Simulation summary

According to r²SCAN+rVV10, the reaction Sb(CH3)3(g) → Sb(CH3)2* + CH3* (dissociative adsorption) at two neighbouring rebonded atoms at a step's foot (bare Si and bare Si) on Si(001)-(2×1) with SB steps having rebonded edges and H passivation away from the reaction site (4.73 nm² surface cell) (remark: this method missed its lab check on barriers) has an activation energy with respect to the adsorbed reactant of 1.30 eV, a transition-state energy relative to the separated reactants of -0.14 eV and an activation energy for the back reaction of 2.94 eV. At the rev-vdW-DF2//r²SCAN+rVV10 level, the reaction Mo(NtBu)2(NMe2)* + H2 → MoH(NtBu)(NHtBu)(NMe2)* on amorphous Si3N4 with 4.3 NH2 and 4.3 NH per nm², carrying the product of N-H* + Mo(NtBu)2(NMe2)2 → N-Mo(NtBu)2(NMe2)* + HNMe2 (2.33 nm² supercell) (remark: not checked against measurements; its edge-sharing tetrahedra may be unusually reactive; one patch of a glass that a learned potential made; the slab has a lower form) shows an energy barrier with respect to the adsorbed state of 1.29 eV, a transition-state energy relative to the separated reactants of 1.19 eV and a reaction energy before product desorption, relative to the separated reactants of 0.32 eV.